Simulation summary

When a slab model of the (001) surface of Pt-Cu compound PtCu2 (about 11 Å thick, with Ni for the outermost Cu) is calculated with hybrid DFT (HSE06) (remark: doubtful), the work function φ is 5.38 eV.
When the Pd-Cu-Al compound Pd2CuAl3 (P4/mmm) is calculated with DFT (PBEsol), the B0 is 156 GPa.
We ran DFT (PBEsol) on a slab model of the (100) surface of FeO6Sb2 (about 9 Å thick, with S for the outermost O) and found that its maximum atom-resolved spin moment is 3.667 μB.
When Zr substituting for Cr in L12 CrPt3 (Pm-3m) (1 in 8) is calculated with PBEsol+DMFT, the largest persistent d-electron local moment in the paramagnet is 3.759 μB and the maximum instantaneous local moment of a d shell is 3.948 μB.
We ran MACE-MPA-0 (machine-learned potential) on GeNiRu2Si2 (P4/mmm) and found that its GH is 61.93 GPa, its E_VRH is 170.7 GPa, its C11 is 367.6 GPa, its C12 is 160.2 GPa, its C13 is 177.8 GPa and its C33 is 331.5 GPa.
We ran DFT (r2SCAN) on a neutral Nb vacancy (VNb) (15-fold site) in niobium gallium carbide (Nb3GaC) (Cmcm) (30-atom cell) and found that its maximum host-atom displacement is 0.214 angstrom.
When a neutral Se vacancy (VSe) (site 7 of 10) in zirconium titanium tin selenide (Zr2TiSn2Se10) (P3m1) (45-atom cell) is calculated with r²SCAN+D3(BJ), the mean outward relaxation of the nearest neighbours around the defect is 0.052 angstrom and the maximum host-atom displacement is 0.575 angstrom.
We ran PET-OMat-S (machine-learned potential) on Cd3Hg2S2Te3 (Cm) and found that its GH is 14.17 GPa, its E_VRH is 37.89 GPa, its Poisson's ratio from the Hill-averaged bulk and shear moduli is 0.337, its polycrystalline P-wave velocity is 3.068 km/s, its polycrystalline shear wave velocity is 1.523 km/s and its Debye temperature from elastic constants is 159.9 K.
When a Ga substitutional on Ge (GaGe) in stannite-type CoCu2GeS4 (1 in 4) is calculated with DFT (r2SCAN) (remark: not the ground state), the substitution energy is -0.97 eV.
When the (110) face of Y-Ti-Co compound YTi2Co3 (P4/mmm) (6.3 Å film) is calculated with DFT (r2SCAN), the ⟨dNN⟩ is 2.494 angstrom, the separation of the film's two opposite outermost atomic planes is 5.168 angstrom and the minimum atomic pair distance r_min is 2.338 angstrom.
We ran DFT (PBEsol) on a neutral Zn vacancy (VZn) in Fe-Ir-Zn-Ga compound FeIr4ZnGa2 (P4/mmm) (32-atom cell) and found that its DOS within ~0.4 eV of EF is 0.426 states/eV per atom, its spin polarisation near the Fermi level is 9.97 %, its cell spin magnetic moment is 16.29 μB and its maximum atom-resolved spin moment is 3.154 μB.
We ran DFT (r2SCAN) on a neutral Ti-on-Cu antisite (9-fold site) in Ti3Cu4Si2 (P-62m) (27-atom cell) and found that its mean outward relaxation of the nearest neighbours around the defect is 0.063 angstrom and its maximum host-atom displacement is 0.107 angstrom.
We ran DFT (r2SCAN) on a neutral N vacancy (VN) (site 1 of 2) in yttrium zirconium nitride (Y3Zr2N4) (P-3m1) (36-atom cell) and found that its DOS within ~0.4 eV of EF is 0.421 states/eV per atom.
We ran hybrid DFT (HSE06) on a Ni substitutional on Co (NiCo) in Co-Sn compound CoSn2 (I4/mcm) (1 in 8) and found that its substitution energy is -0.87 eV.
When the (111) face of nickel indium carbide (Ni6In2C) (Fm-3m) (17.3 Å film) is calculated with DFT (PBEsol), the work function φ is 4.87 eV.
We ran DFT (PBEsol) on an In substitutional on Mn (InMn) in yttrium manganese selenide (Y2MnSe4) (I41/amd) (1 in 4) (remark: doubtful: the moment doesn't fit the electron count, so bands are partly filled on this k-mesh) and found that its cell spin magnetic moment is 14.89 μB and its maximum atom-resolved spin moment is 4.273 μB.
We ran hybrid DFT (HSE06) on the (100) surface of Ta2AuAl (I4/mmm) (5.8 Å film) and found that its DOS within ~0.2 eV of EF is 0.598 states/eV per atom.
When a slab model of the (11-20) surface of AsIn4P3 (about 10 Å thick ({110} on the underlying cubic axes), with Sb for the outermost As) is calculated with HSEsol, the calculated direct gap Eg,dir is 1.638 eV.
We ran DFT (r2SCAN) on the (11-20) face of barium osmium iron oxide (BaOsFeO6) (P312) (7.6 Å film) (remark: doubtful: the reference from which the result counts may be unsound) and found that its surface energy is 0.34 J/m².
When a neutral Zr vacancy (VZr) in NOZr6 (P-31c) (32-atom cell) is calculated with hybrid DFT (HSE06), the DOS within ~0.4 eV of EF is 0.505 states/eV per atom.
When the (001) surface of Co2Pt2Cu3 (C2/m) (11.9 Å film) is calculated with hybrid DFT (HSE06), the calculated bandgap energy is 0.00 eV.
We ran EAM (force field) on the W-Mo compound W3Mo4 (C2/m) (remark: without LO-TO splitting) and found that its highest Γ-point phonon frequency is 268 cm⁻¹.
We ran DFT (PBEsol) on a Te substitutional on S (TeS) in Ag2Al2SSe3 (C2) (1 in 4) and found that its substitution energy is 1.10 eV.
When lithium bismuth oxide (Li3BiO4) (I-43m) is calculated with DFT-LDA (remark: doubtful: it includes the strain energy of another functional's geometry), the formation energy per atom is -1.75 eV per atom.